DFT-r2SCAN predicts that an In atom (bonded to 5 O and 1 H; to 6 O without the defect; 1.80 Å from the defect) at an O vacancy holding two H (charge 0; as two H on metals; the missing O was bonded to 2 In, 1 Ga and 1 Zn; nearest metals Zn at 2.1 Å, In at 2.2 Å, Ga at 2.3 Å, In at 2.4 Å and In at 3.3 Å) in amorphous In-Ga-Zn oxide (In:Ga:Zn = 1:2:1) (remark: not checked against measurements; a learned potential made the glass; with the core hole its sign may differ) has an initial-state In 1s core-level binding energy shift relative to the In average in the defect-free film of -0.31 eV and an In 1s BE shift (initial state only, same atom, defective minus pristine) of -0.03 eV.
optB88-vdW//rev-vdW-DF2 predicts that the reaction Cu(hfac)(cod)* → Cu(cyclo[CH2CH2CHCHCH2CHCHCH])(hfac)* + H* on Al-terminated θ-CuAl2(001) precovered with 21.9 Cu per nm² (1.83 nm² cell, cod: 1,5-cyclooctadiene, hfac: hexafluoroacetylacetonate) (remark: the same calculation in rev-vdW-DF2 missed its lab check on clean surfaces' barriers; the barrier may be far too high, as the path may not begin at the reactant's lowest pose; counts from the reactant's rearranged layer; the top may be too high, as its layer is in a higher form than the reactant's; the layer is metastable; it binds differently on the clean surface) has a transition-state energy relative to that on the clean surface, both referenced to the gas phase of 1.08 eV.
PBEsol on HSE06 geometries gives the Ga–Sc complex (Ga(Mg)–Sc(Mg)) in MgO in Fm-3m (charge -1, spin 1/2, about C2v symmetry, nucleus: O with 4 Mg at 1.89 to 2.14 Å and 1 Sc at 2.15 Å, 2.15 Å from the atom with the most spin, mean of 2 alike) (remark: not a gapped ground state in this method) an isotropic part of the ¹⁷O hyperfine tensor of -0.77 MHz, a uniaxial hyperfine constant b of the oxygen-17 nucleus (A∥ = a + 2b) of -2.12 MHz, a CQ(¹⁷O) of 1.98 MHz and a spin-up minus spin-down electron count in the atom's Voronoi cell of 0.026 electrons.
RPBE//r2SCAN+rVV10 predicts that the etch step (*Ge)(*Si)(*SiH)GeF + HF(g) → (*Ge)(*Si)GeF2 + *SiH2 (HF breaking the Ge-Si dimer bond) on dimerized Si0.5Ge0.5(100)-(2×1) with all dimer atoms singly capped by hydrogen (reacting Ge with initial Ge–F 1.77 Å, Ge–Si 2.40 and 2.46 Å and Ge–Ge 2.44 Å, 2.46 Å bond cleaved, 1.22 nm² supercell) (remark: r2SCAN+rVV10 missed its lab check on barriers; one random arrangement of the alloy) has an energy barrier from the adsorbed reactants to the transition state of 1.53 eV, a transition-state energy minus the sum of the isolated reactant energies of 1.34 eV and a reverse barrier of 1.61 eV.
DFT-PBEsol gives the band of the Si-Si stretch of SiH2 bonded to two Si (mixed with the Si-Si stretch of SiH3 bonded to Si; one mode per cell) at the reacting site after the step Si2H6(g) → Si2H5* + H* (at an adatom and the nearest rest atom (bare Si and bare Si)) on clean Si(111)-(2×2) adatom surface (supercell cross-section 1.5 nm²) (remark: not checked against measurements; the product may have lower forms) an IR intensity per cell with the field normal to the surface of 1.3 km/mol.
binary-encounter-Bethe (BEB) theory on G0W0 levels//ωB97X-D3(BJ) gives gaseous nPrOH (name: 1-propanol) (remark: not checked against measurements) a Maxwellian-averaged ionization rate coefficient at an electron temperature of 2 eV of 1.4e-16 m³/s, a Maxwellian-averaged ionization rate coefficient at an electron temperature of 3 eV of 1.4e-15 m³/s, a Maxwellian-averaged ionization rate coefficient at an electron temperature of 5 eV of 1.1e-14 m³/s and a Maxwellian-averaged ionization rate coefficient at an electron temperature of 10 eV of 6.7e-14 m³/s.
r2SCAN+rVV10 predicts that an In atom (in C2H6In; bonded to 2 C, and to 3 Pt of the surface) of the adsorbed product of the step InMe3 → InMe2* + Me* on clean Pt(111) (0.94 nm⁻² coverage) (remark: the program warned about the relaxation's electronic state; the product may have lower forms) has a bond distance R(In–C) of 2.18 angstrom, a shortest adsorbate–surface In–Pt distance of 2.77 angstrom, a maximum In–Pt bond distance to the substrate of 2.84 angstrom and a z − z(top heavy atom of the adsorbate-free surface) of 2.3 angstrom.
PBEsol on HSE06 geometries predicts that Nb on Zr's site next to Sr on Zr's site in monoclinic ZrO2 in P21/c (charge -2, spin 1/2, about C1 symmetry, nucleus: Zr with 7 O at 1.99 to 2.31 Å, 3.92 Å from the atom with the most spin) has a spin-up minus spin-down electron count in the atom's Voronoi cell of 0.037 electrons.
RPBE//r2SCAN+rVV10 gives the etch step (*O)SiF3 + FNO(g) → *ONO + SiF4(g) (FNO breaking the last Si-O back bond; once the site has reacted with 1 HF) on α-quartz SiO2(0001) with 9.7 geminal silanols per nm² (1.44 nm² cell) (remark: r2SCAN+rVV10 missed its lab check on barriers; a lower path may exist) an energy barrier from the adsorbed reactants to the transition state of 1.49 eV, a transition-state energy minus the sum of the isolated reactant energies of 1.52 eV, a reverse barrier from the adsorbed products of 1.60 eV and an overall activation energy (maximum energy rise from any state to any later state, desorption included) of 1.52 eV.
B2GP-PLYP-D3(BJ)//ωB97X-D3(BJ) gives the gas-phase ion-pair formation e⁻ + Ti(OMe)4(AsH3) → Ti(OMe)4⁻ + AsH3⁺ + e⁻ (remark: not checked against measurements) a thermochemical reaction threshold ΔE(0 K) of 9.65 eV.
PBE0-D3(BJ)//ωB97X-D3(BJ) gives the insertion SiHCl3(g) + SiHCl(g) → SiH2ClSiCl3(g) an enthalpy of reaction at 298 K of -202.2 kJ/mol.
harmonic transition-state theory on RPBE//rev-vdW-DF2 gives the reaction TiCpCl2* → TiCl2* + (Cp)* on Si-terminated TiSi(210) (axes b < c < a) (remark: DFT didn't follow the whole path) a log10 of the rate constant of the forward reaction in s⁻¹ at 200 °C of 1.8, a log10 of the rate constant of the forward reaction in s⁻¹ at 300 °C of 3.9, a log10 of the rate constant of the forward reaction in s⁻¹ at 400 °C of 5.3 and a log10 of the reverse reaction rate per site in s⁻¹ at unit coverages and 300 °C of 7.8.
HISS predicts that F on O's site in amorphous In-Ga oxide (In:Ga = 1:1) (at an O site originally bonded to Ga at 1.84 Å, Ga at 1.84 Å, In at 2.18 Å) (remark: a learned potential made the glass; not checked against measurements; one site in one model; one of its charges may have a lower form; includes a lasting rearrangement of the glass) has a (1-/1+) defect level below the bottom of the conduction band of -0.41 eV.
DD-PBE0 on HSE06 geometries predicts that C on N's site next to Ti on Al's site in wurtzite AlN in P63mc (charge -1, spin 1/2, about Cs symmetry, nucleus: Al with 3 N at 1.91 to 1.92 Å and 1 C at 1.92 Å, 3.0 Å from the atom with the most spin) (remark: the isotropic part lacks core polarization) has an a_iso(²⁷Al) of -4.58 MHz and an axial part b of the aluminum-27 hyperfine interaction (A∥ = A_iso + 2b) of 0.63 MHz.
TASK on r2SCAN geometries predicts that C-substituted GaAlAs2 (P-4m2, 3.12% of As atoms replaced, dopant density 6.8×10²⁰ cm⁻³) (neutral dopants arranged periodically in an ordered alloy, fixed undoped r2SCAN cell, without spin-orbit interaction) (remark: not checked against measurements) has a Fermi level position below the valence band maximum of the undoped host at the same hole concentration with a jellium background of 0.192 eV.
DD-r2SCAN predicts that an interstitial H atom in h-BN (spin-polarized, total moment 0 μB at charge state +1 and 1 μB at charge state 0) (remark: one charge is never the lowest (negative U); such values missed their lab check) has a full width at half maximum of the emission band at 0 K for hole capture at charge 0 of 0.53 eV.
DFT-r2SCAN predicts that an O atom (bonded to 2 In and 1 Zn; to 2 In and 2 Zn without the defect; 1.57 Å from the defect) at interstitial H (charge -1; as a hydroxyl; nearest metals Zn at 2.6 Å, In at 2.6 Å, In at 2.9 Å, In at 2.9 Å and In at 3.0 Å) in non-crystalline In–Ga–Zn oxide with [In]:[Ga]:[Zn] = 2:1:2 (remark: such values missed their lab check; a learned potential made the glass; it may ionize in a larger cell; metals trap two of the electrons, and in HSE06 such forms are almost never as stable as charge +1) has a ¹⁷O quadrupole coupling C_Q (eQV_zz/h) of 2.37 MHz and an asymmetry parameter of the nuclear quadrupole interaction of 0.44.
DFT-r2SCAN gives Ru on Ti's site in tetragonal SrTiO3 in I4/mcm (net spin 2 μB at charge 0 and 1 μB at charge -1) (remark: depends on the cell's size; may include a distortion of the host itself; from an extrapolated curve; such barriers missed their lab check, and real ones can be far lower) a hole capture barrier Eb (classical, CCD, initial charge state q = -1) of 0.60 eV.
DFT-HSE06 predicts that Ti on the Hf site in HfSiO4 in I41/amd (charge -2, spin 1, about Cs symmetry, nucleus: O with 1 Si at 1.60 Å, 1 Hf at 2.12 Å and 1 Ti at 2.12 Å, 2.12 Å from the atom with the most spin) has an isotropic part of the ¹⁷O hyperfine tensor of 5.36 MHz, a uniaxial hyperfine constant b of the oxygen-17 nucleus (A∥ = a + 2b) of -0.12 MHz, a CQ(¹⁷O) of -2.70 MHz, a nuclear quadrupole coupling asymmetry η of 0.59, a spin-up minus spin-down electron count in the atom's Voronoi cell of 0.042 electrons and a PAW-sphere s spin population of the atom of -0.001 electrons.
HISS predicts that substitutional S on the O site near the interface of amorphous Al2O3 on monolayer MoS2 (3.6 Å into the amorphous Al2O3 from interface 1, at a site bonded to 3 Al, Fermi level at the VBM of monolayer MoS2, against orthorhombic S8 and O2 molecules) (remark: one site in one model; not checked against measurements) has a defect formation energy in charge state 0 of 4.32 eV.
DFT-r2SCAN predicts that Ca on Y's site next to N on O's site in cubic Y2O3 in Ia-3 (in its lowest form at each charge) (remark: the supercell may bias an open shell's anisotropy; not checked against measurements) has a biaxial strain coefficient of the defect formation energy ((001) plane, tensile positive), lowest value over all orientations, charge state +2, Fermi energy at the valence-band edge of -118 meV/%, an upper bound over defect orientations of the formation energy change per unit tensile biaxial strain in the (001) plane, charge +2, Fermi level at VBM of -6 meV/%, a strain sensitivity of the defect formation energy under [110] uniaxial tensile stress, signed minimum over orientations (q = +2, Fermi level at VBM) of -48 meV/% and an upper limit over orientations of the formation energy vs. tensile strain slope, uniaxial stress along [110], charge +2, Fermi energy at the valence band edge of 35 meV/%.
DFT-HSE06 gives Pd on the Si site in beta-Si3N4 in P63/m (charge +1, spin 1/2, about Cs symmetry, nucleus: N with 2 Si at 1.75 Å and 1 Pd at 1.83 Å, 1.83 Å from the atom with the most spin) a ¹⁴N HFC principal value Aii (lowest in magnitude) of 8.17 MHz, a ¹⁴N principal hyperfine coupling constant (middle by magnitude) of -11.9 MHz, a largest-magnitude principal component of the nitrogen-14 hyperfine interaction of 33.4 MHz and a core-polarization contribution to the ¹⁴N isotropic hyperfine coupling constant of -1.32 MHz.
rev-vdW-DF2//r2SCAN+rVV10 gives the reaction Hf* + 4 F* + Ga(NMe2)3(g) → Hf vacancy + HfF3(NMe2)(g) + GaF(NMe2)2(g) at a top Hf atom (originally bonded to 6 F; already out on the surface, 6.3 Å from its lattice site) on fluorinated m-HfO2(-111), F areal density 18.3 × 10¹⁴ cm⁻² (for a reconstructed variant of the surface, lateral cell area 1.31 nm²) (remark: r2SCAN+rVV10 missed its lab check on which materials etch; the surface has many rebuilt forms, and lower ones may exist; the surface is metastable, as it has a lower form) an overall reaction energy per removed atom of 2.38 eV.
r2SCAN + transition-state theory gives oxygen interstitial (O_i) in amorphous In-Ga oxide with In:Ga = 1:5 (averaged across sites) (remark: a learned potential made the glass; not checked against measurements; it may sooner change its charge at most sites; a lower hop is often missed) a log₁₀(k/s⁻¹) for lowest-barrier transfer of the O–O bond to a new O pair, q = 0, 100 °C of -0.5, a log₁₀(k/s⁻¹) for lowest-barrier transfer of the O–O bond to a new O pair, q = 0, 250 °C of 3.4 and a log₁₀(k/s⁻¹) for lowest-barrier transfer of the O–O bond to a new O pair, q = 0, 400 °C of 5.6.